At the ωB97X-D3(BJ) level, the transition state of the gas-phase protolysis NbH3Cp2 + HI → NbH2Cp2I + H2 (singlet path) shows a distance between the Nb and H atoms of the bond being broken of 2.62 Å, a Mayer bond order (MBO) of the Nb–H bond being broken of 0.15, a distance between the H and I atoms of the bond being broken of 2.71 Å, a Mayer bond order (MBO) of the H–I bond being broken of 0.03, a r_Nb–I (forming bond) of 3.57 Å and a Mayer bond order of the forming Nb-I bond of 0.38.
At the ωB97X-D3(BJ) level, the gas-phase protolysis NbH3Cp2 + HCOOH → NbH2(HCOO)Cp2 + H2 shows a length of the reacting Nb–H bond in the first reactant of 1.74 Å, a Mayer bond order of the first reactant's reacting niobium–hydrogen bond of 0.85, a Hirshfeld charge of Nb in the first reactant of 0.41 e, a reacting H-O bond distance in reactant 2 of 0.97 Å and a Mayer bond order in reactant 2 of the H–O bond involved in the reaction of 0.95.